{"compound": "Al7BN8", "space_group": "Cm", "system": "Cr_Al center, ordered alloy, Wyckoff position 4b, coordinated by 4 N at an average distance of 1.90 Å", "method": "r²SCAN", "nearest-neighbor Cr-N distance (charge state +3) [Å]": 1.69, "Cr dopant offset from the lattice site at q = +3 [Å]": 0.12, "nearest-neighbor Cr-N distance (charge state +2) [Å]": 1.74, "Cr dopant offset from the lattice site at q = +2 [Å]": 0.12, "nearest-neighbor Cr-N distance (charge state +1) [Å]": 1.77, "Cr dopant offset from the lattice site at q = +1 [Å]": 0.12}